Formula; Space group; System; Method; Result
disilicon dinitride oxide; -; knocked-on silicon atom, sinoite structure, axes c < b < a, bonded to 3 N and 1 O, 200-atom cell at 0 K, recoil about 3° off [001] and 12° from pointing at a bonded neighbour, passing 0.2 Å from the Si atom 4.8 Å ahead, single trajectory at 22.6 eV; r2SCAN molecular dynamics; "recoil atom kinetic energy after 3.61 fs 16.43 eV; recoil atom kinetic energy after 5.45 fs 8.96 eV; recoil atom kinetic energy after 7.49 fs 3.67 eV; recoil atom kinetic energy after 11.2 fs 1.58 eV; recoil atom kinetic energy after 16.95 fs 0.93 eV; recoil atom kinetic energy after 25.17 fs 0.37 eV"
tungsten disulfide; -; knocked-on sulfur atom, 2H, bonded to 3 W, 150 atoms at 0 K, r2SCAN+rVV10 lattice, kick [-0.11 -0.89 1 -0.55], 104° off bond, 1.1 Å impact parameter with the S atom 4.7 Å ahead, one run after a 15.7 eV kick; r2SCAN molecular dynamics; recoil atom kinetic energy after 442.03 fs 0.95 eV
gallium nitride; No. 186; knocked-on nitrogen atom, hexagonal wurtzite lattice, struck atom bound to 4 gallium atoms, cell of 192 atoms at 0 K, knocked away from one of them at roughly 3° to the bond line, 68° from heading straight for a bonded atom and 107° from the hexagonal axis, initial line of flight missing the nitrogen atom 4.3 Å ahead by 1.4 Å, a single recoil of 17.2 eV; r2SCAN molecular dynamics; "recoil atom kinetic energy after 291.72 fs 0.12 eV; recoil atom kinetic energy after 439.48 fs 0.14 eV"